DFT results

According to HSE06+SOC, mobile electrons in hexagonal Ba3 C3 Co1 N3 (space group P63/m) has a Seebeck coefficient at 300 K and a carrier concentration of 1e+18 cm⁻³ of -492 μV/K, a Seebeck coefficient at 300 K and a carrier concentration of 1e+19 cm⁻³ of -297 μV/K, a Seebeck coefficient at 300 K and a carrier concentration of 1e+20 cm⁻³ of -128 μV/K and a Seebeck coefficient at 300 K and a carrier concentration of 1e+21 cm⁻³ of -32 μV/K. At the r²SCAN+SOC level, mobile electrons in orthorhombic In4 Ir1 Sr1 (space group Pmma) (remark: The undoped crystal's own electrons and holes change the coefficient by 10 μV/K or more up to 10²¹ per cm³ at 300 K, up to 10²¹ at 600 K and up to 10²¹ at 900 K, and the second set's often at heavier doping and lower temperature too. Those values, of which some even have their sign reversed, hang on the overlap, and on giving electrons and holes the same relaxation time) shows a Seebeck coefficient at 300 K and a carrier concentration of 1e+18 cm⁻³ of 2 μV/K and a Seebeck coefficient at 300 K and a carrier concentration of 1e+19 cm⁻³ of 2 μV/K. At the HSE06+SOC level, mobile electrons in orthorhombic Al2 Ba1 Si2 (space group Pnma) shows a Seebeck coefficient at 300 K and a carrier concentration of 1e+18 cm⁻³ of 7 μV/K and a Seebeck coefficient at 300 K and a carrier concentration of 1e+19 cm⁻³ of 3 μV/K. According to HSE06+SOC, mobile electrons in beta-K2Te2 has a Seebeck coefficient at 300 K and a carrier concentration of 1e+21 cm⁻³ of -29 μV/K. According to HSE06+SOC, holes in RbBiF6 (space group R-3) (remark: The holes are so heavy that they may hop rather than move in bands, which the calculation assumes) has a Seebeck coefficient at 300 K and a carrier concentration of 1e+18 cm⁻³ of 858 μV/K, a Seebeck coefficient at 300 K and a carrier concentration of 1e+19 cm⁻³ of 660 μV/K, a Seebeck coefficient at 300 K and a carrier concentration of 1e+20 cm⁻³ of 461 μV/K and a Seebeck coefficient at 300 K and a carrier concentration of 1e+21 cm⁻³ of 264 μV/K. At the HSE06+SOC level, positive charge carriers (holes) in orthorhombic Al2 Ca3 Si2 (space group Immm) shows a Seebeck coefficient at 300 K and a carrier concentration of 1e+21 cm⁻³ of -3 μV/K. According to HSE06+SOC, positive charge carriers (holes) in orthorhombic Al1 Cl1 O1 (space group Pmmn) has a Seebeck coefficient at 300 K and a carrier concentration of 1e+18 cm⁻³ of 686 μV/K, a Seebeck coefficient at 300 K and a carrier concentration of 1e+19 cm⁻³ of 488 μV/K, a Seebeck coefficient at 300 K and a carrier concentration of 1e+20 cm⁻³ of 293 μV/K and a Seebeck coefficient at 300 K and a carrier concentration of 1e+21 cm⁻³ of 123 μV/K. According to HSE06+SOC, holes in BaBiNbO6 (space group P-31c) (remark: The holes are so heavy that they may hop rather than move in bands, which the calculation assumes) has a Seebeck coefficient at 300 K and a carrier concentration of 1e+18 cm⁻³ of 792 μV/K, a Seebeck coefficient at 300 K and a carrier concentration of 1e+19 cm⁻³ of 594 μV/K, a Seebeck coefficient at 300 K and a carrier concentration of 1e+20 cm⁻³ of 397 μV/K and a Seebeck coefficient at 300 K and a carrier concentration of 1e+21 cm⁻³ of 209 μV/K. At the r²SCAN+SOC level, electrons in SrSnP (space group P4/nmm) (remark: The undoped crystal's own electrons and holes change the coefficient by 10 μV/K or more up to 10²¹ per cm³ at 300 K, up to 10²¹ at 600 K and up to 10²¹ at 900 K, and the second set's often at heavier doping and lower temperature too. Those values hang on the overlap, and on giving electrons and holes the same relaxation time. r2SCAN can close a real gap. HSE06 gives these bands no gap) shows a Seebeck coefficient at 300 K and a carrier concentration of 1e+18 cm⁻³ of -2 μV/K, a Seebeck coefficient at 300 K and a carrier concentration of 1e+19 cm⁻³ of -2 μV/K and a Seebeck coefficient at 300 K and a carrier concentration of 1e+20 cm⁻³ of -2 μV/K. According to r²SCAN+SOC, holes in ZrCuSiP (space group P4/nmm) (remark: The undoped crystal's own electrons and holes change the coefficient by 10 μV/K or more up to 10²¹ per cm³ at 300 K, up to 10²¹ at 600 K and up to 10²¹ at 900 K, and the second set's often at heavier doping and lower temperature too. Those values, of which some even have their sign reversed, hang on the overlap, and on giving electrons and holes the same relaxation time. r2SCAN can close a real gap. HSE06 gives these bands no gap) has a Seebeck coefficient at 300 K and a carrier concentration of 1e+20 cm⁻³ of -7 μV/K. At the r²SCAN+SOC level, mobile electrons in rhombohedral Ge1 Se1 Sn4 Te4 (space group R3m) (remark: The undoped crystal's own electrons and holes change the coefficient by 10 μV/K or more up to 10¹⁸ per cm³ at 300 K, up to 10¹⁹ at 600 K and up to 10²⁰ at 900 K, and the second set's often at heavier doping and lower temperature too. Those values hang on the gap, and on giving electrons and holes the same relaxation time. r2SCAN usually makes a gap too narrow. HSE06 gives these bands a gap of 0.17 eV) shows a Seebeck coefficient at 300 K and a carrier concentration of 1e+21 cm⁻³ of -46 μV/K. According to HSE06+SOC, positive charge carriers (holes) in tetragonal Cl1 La1 Te1 (space group P4/nmm) has a Seebeck coefficient at 300 K and a carrier concentration of 1e+18 cm⁻³ of 454 μV/K, a Seebeck coefficient at 300 K and a carrier concentration of 1e+19 cm⁻³ of 268 μV/K, a Seebeck coefficient at 300 K and a carrier concentration of 1e+20 cm⁻³ of 120 μV/K and a Seebeck coefficient at 300 K and a carrier concentration of 1e+21 cm⁻³ of 26 μV/K. At the HSE06+SOC level, electrons in LaLuO3 (space group R-3c) shows a Seebeck coefficient at 300 K and a carrier concentration of 1e+18 cm⁻³ of -424 μV/K, a Seebeck coefficient at 300 K and a carrier concentration of 1e+19 cm⁻³ of -232 μV/K, a Seebeck coefficient at 300 K and a carrier concentration of 1e+20 cm⁻³ of -89 μV/K and a Seebeck coefficient at 300 K and a carrier concentration of 1e+21 cm⁻³ of -62 μV/K. According to r²SCAN+SOC, positive charge carriers (holes) in orthorhombic Cu1 Ge4 Zr2 (space group Cmcm) (remark: The undoped crystal's own electrons and holes change the coefficient by 10 μV/K or more up to 10²¹ per cm³ at 300 K, up to 10²¹ at 600 K and up to 10²¹ at 900 K, and the second set's often at heavier doping and lower temperature too. Those values hang on the overlap, and on giving electrons and holes the same relaxation time) has a Seebeck coefficient at 300 K and a carrier concentration of 1e+20 cm⁻³ of 6 μV/K. At the HSE06+SOC level, positive charge carriers (holes) in hexagonal Al3 C3 Y1 (space group P63/mmc) shows a Seebeck coefficient at 300 K and a carrier concentration of 1e+21 cm⁻³ of 34 μV/K. According to HSE06+SOC, mobile electrons in monoclinic O6 Sn1 Sr2 Ti1 (space group C2/m) has a Seebeck coefficient at 300 K and a carrier concentration of 1e+20 cm⁻³ of -90 μV/K and a Seebeck coefficient at 300 K and a carrier concentration of 1e+21 cm⁻³ of -91 μV/K.